{"formula": "Ca3NiZn2", "sg": "Pnma", "xc": "DFT (r2SCAN)", "3d orbital population per Ni atom (occupied states)": 9.2, "Ni 3d-band center vs. E_F (occupied states) [eV]": -1.64, "3d orbital population per Zn atom (occupied states)": 10, "Zn 3d-band center vs. E_F (occupied states) [eV]": -7.35}
{"formula": "C12H14CdI2N2", "sg": "C2/c", "xc": "r²SCAN+rVV10", "2p orbital population per N atom (occupied states)": 4.1, "nitrogen 2p band centre (filled states only, valence band top at zero) [eV]": -6.11, "1s orbital population per H atom (occupied states)": 0.6, "hydrogen 1s band centre (filled states only, valence band top at zero) [eV]": -5.92, "4d orbital population per Cd atom (occupied states)": 10, "cadmium 4d band centre (filled states only, valence band top at zero) [eV]": -7.57}
{"formula": "Ba4GeN4", "sg": "No. 2", "xc": "DFT (r2SCAN)", "2p orbital population per N atom (occupied states)": 4.6, "nitrogen 2p band centre (filled states only, valence band top at zero) [eV]": -1.25}
{"formula": "C30H24CoN4O8", "sg": "No. 2", "xc": "r²SCAN+rVV10", "2p orbital population per N atom (occupied states)": 3.3, "nitrogen 2p band centre (filled states only, valence band top at zero) [eV]": -5.91, "1s orbital population per H atom (occupied states)": 0.6, "hydrogen 1s band centre (filled states only, valence band top at zero) [eV]": -7.03, "3d orbital population per Co atom (occupied states)": 7.2, "cobalt 3d band centre (filled states only, valence band top at zero) [eV]": -1.79}
{"formula": "Mg2RhPd", "sg": "Fm-3m", "xc": "DFT (r2SCAN)", "4d orbital population per Rh atom (occupied states)": 9.0, "Rh 4d-band center vs. E_F (occupied states) [eV]": -1.70, "4d orbital population per Pd atom (occupied states)": 9.6, "Pd 4d-band center vs. E_F (occupied states) [eV]": -3.02}
{"formula": "TmNiGa4", "sg": "No. 63", "xc": "DFT (r2SCAN)", "4p orbital population per Ga atom (occupied states)": 2.1, "Ga 4p-band center vs. E_F (occupied states) [eV]": -3.92}
{"formula": "Na3Mg2H7", "sg": "No. 139", "xc": "DFT (r2SCAN)", "1s orbital population per H atom (occupied states)": 1.7, "hydrogen 1s band centre (filled states only, valence band top at zero) [eV]": -1.95}
{"formula": "La10Al4Ge11", "sg": "No. 12", "xc": "DFT (r2SCAN)", "4s orbital population per Ge atom (occupied states)": 1.4, "Ge 4s-band center vs. E_F (occupied states) [eV]": -8.17, "4p orbital population per Ge atom (occupied states)": 2.8, "Ge 4p-band center vs. E_F (occupied states) [eV]": -2.33}
{"formula": "Na2PtH2F8", "sg": "No. 12", "xc": "DFT (r2SCAN)", "5d orbital population per Pt atom (occupied states)": 7.4, "platinum 5d band centre (filled states only, valence band top at zero) [eV]": -3.08, "1s orbital population per H atom (occupied states)": 0.3, "hydrogen 1s band centre (filled states only, valence band top at zero) [eV]": -7.23, "2p orbital population per F atom (occupied states)": 5.6, "fluorine 2p band centre (filled states only, valence band top at zero) [eV]": -3.48}
{"formula": "FeZr2S4", "sg": "No. 8", "xc": "DFT (r2SCAN)", "3d orbital population per Fe atom (occupied states)": 6.7, "iron 3d band centre (filled states only, valence band top at zero) [eV]": -2.68, "4d orbital population per Zr atom (occupied states)": 2.8, "3p orbital population per S atom (occupied states)": 4.6, "sulfur 3p band centre (filled states only, valence band top at zero) [eV]": -4.17}
{"formula": "Ce3PdIn11", "sg": "No. 123", "xc": "DFT (r2SCAN)", "5d orbital population per Ce atom (occupied states)": 2.5, "Ce 5d-band center vs. E_F (occupied states) [eV]": -2.24, "4f orbital population per Ce atom (occupied states)": 1.1, "Ce 4f-band center vs. E_F (occupied states) [eV]": -0.43, "4d orbital population per Pd atom (occupied states)": 9.3, "Pd 4d-band center vs. E_F (occupied states) [eV]": -3.63}
{"formula": "ordered Cd0.5Zn0.5O", "sg": "No. 122", "xc": "DFT (r2SCAN)", "4d orbital population per Cd atom (occupied states)": 9.9, "cadmium 4d band centre (filled states only, valence band top at zero) [eV]": -6.94, "3d orbital population per Zn atom (occupied states)": 9.9, "zinc 3d band centre (filled states only, valence band top at zero) [eV]": -4.46, "2p orbital population per O atom (occupied states)": 5.4, "oxygen 2p band centre (filled states only, valence band top at zero) [eV]": -2.58}
{"formula": "RaPaO2N", "sg": "P4/mmm", "xc": "DFT (r2SCAN)", "6d orbital population per Pa atom (occupied states)": 1.9, "protactinium 6d band centre (filled states only, valence band top at zero) [eV]": -4.01, "5f orbital population per Pa atom (occupied states)": 1.7, "protactinium 5f band centre (filled states only, valence band top at zero) [eV]": -2.44, "2p orbital population per O atom (occupied states)": 4.8, "oxygen 2p band centre (filled states only, valence band top at zero) [eV]": -3.70}
{"formula": "Zr3Ti2Cu3", "sg": "No. 71", "xc": "DFT (r2SCAN)", "4d orbital population per Zr atom (occupied states)": 3.3, "Zr 4d-band center vs. E_F (occupied states) [eV]": -1.85, "3d orbital population per Ti atom (occupied states)": 2.9, "Ti 3d-band center vs. E_F (occupied states) [eV]": -1.29, "3d orbital population per Cu atom (occupied states)": 9.6, "Cu 3d-band center vs. E_F (occupied states) [eV]": -3.47}
{"formula": "LiPmPtSn", "sg": "No. 216", "xc": "DFT (r2SCAN)", "5p orbital population per Sn atom (occupied states)": 3.1, "tin 5p band centre (filled states only, valence band top at zero) [eV]": -2.47}
{"formula": "Rh3PtGe2", "sg": "Pmc21", "xc": "DFT (r2SCAN)", "4p orbital population per Ge atom (occupied states)": 2.6, "Ge 4p-band center vs. E_F (occupied states) [eV]": -4.70}
{"formula": "Rb3TlAt4", "sg": "No. 139", "xc": "r²SCAN+rVV10", "4p orbital population per Rb atom (occupied states)": 6.0, "rubidium 4p band centre (filled states only, valence band top at zero) [eV]": -10.24, "6s orbital population per Tl atom (occupied states)": 2.0, "thallium 6s band centre (filled states only, valence band top at zero) [eV]": -4.22, "6p orbital population per Tl atom (occupied states)": 1.0, "thallium 6p band centre (filled states only, valence band top at zero) [eV]": -2.14}
{"formula": "YCo3B2", "sg": "No. 191", "xc": "DFT (r2SCAN)", "4d orbital population per Y atom (occupied states)": 2.2, "Y 4d-band center vs. E_F (occupied states) [eV]": -2.80, "3d orbital population per Co atom (occupied states)": 7.8, "Co 3d-band center vs. E_F (occupied states) [eV]": -2.13, "2p orbital population per B atom (occupied states)": 2.6, "B 2p-band center vs. E_F (occupied states) [eV]": -3.89}
{"formula": "LaGdCu2O2Se2", "sg": "No. 99", "xc": "DFT (r2SCAN)", "5d orbital population per La atom (occupied states)": 1.3, "lanthanum 5d band centre (filled states only, valence band top at zero) [eV]": -4.20, "4f orbital population per La atom (occupied states)": 0.2, "lanthanum 4f band centre (filled states only, valence band top at zero) [eV]": -3.15, "5d orbital population per Gd atom (occupied states)": 1.3, "gadolinium 5d band centre (filled states only, valence band top at zero) [eV]": -4.20}
{"formula": "LaBi3Mn8O20", "sg": "Pm", "xc": "r²SCAN+U", "5d orbital population per La atom (occupied states)": 1.1, "lanthanum 5d band centre (filled states only, valence band top at zero) [eV]": -3.63, "4f orbital population per La atom (occupied states)": 0.2, "lanthanum 4f band centre (filled states only, valence band top at zero) [eV]": -2.58, "6s orbital population per Bi atom (occupied states)": 1.8, "bismuth 6s band centre (filled states only, valence band top at zero) [eV]": -8.19}
{"formula": "WNi14Zn", "sg": "No. 123", "xc": "DFT (r2SCAN)", "5d orbital population per W atom (occupied states)": 5.1, "W 5d-band center vs. E_F (occupied states) [eV]": -3.75, "3d orbital population per Ni atom (occupied states)": 8.8, "Ni 3d-band center vs. E_F (occupied states) [eV]": -2.22, "3d orbital population per Zn atom (occupied states)": 10, "Zn 3d-band center vs. E_F (occupied states) [eV]": -7.36}
{"formula": "SrPdGeN", "sg": "No. 129", "xc": "DFT (r2SCAN)", "4d orbital population per Pd atom (occupied states)": 9.3, "Pd 4d-band center vs. E_F (occupied states) [eV]": -3.71, "4s orbital population per Ge atom (occupied states)": 1.4, "Ge 4s-band center vs. E_F (occupied states) [eV]": -8.99, "4p orbital population per Ge atom (occupied states)": 2.4, "Ge 4p-band center vs. E_F (occupied states) [eV]": -3.88}
{"formula": "NpO2Br", "sg": "No. 11", "xc": "r²SCAN+rVV10", "4p orbital population per Br atom (occupied states)": 5.2, "bromine 4p band centre (filled states only, valence band top at zero) [eV]": -1.45}
{"formula": "YRu4As12", "sg": "No. 204", "xc": "DFT (r2SCAN)", "4p orbital population per As atom (occupied states)": 3.3, "As 4p-band center vs. E_F (occupied states) [eV]": -3.27}